First-principles data

PBEsol on HSE06 geometries run on o-hafnium oxide (Pca21, orthorhombic), Si_Hf–Zr_Hf center, charge +1, spin 1/2, about C1 symmetry, nucleus: Hf with 7 O at 2.01 to 2.48 Å, 2.48 Å from the atom with the most spin (remark: the electron may be partly the host's own; the isotropic part lacks core polarization) finished: isotropic ¹⁷⁷Hf hyperfine coupling a = -3.33 MHz, axial ¹⁷⁷Hf hyperfine coupling b (A∥ = a + 2b) = 0.22 MHz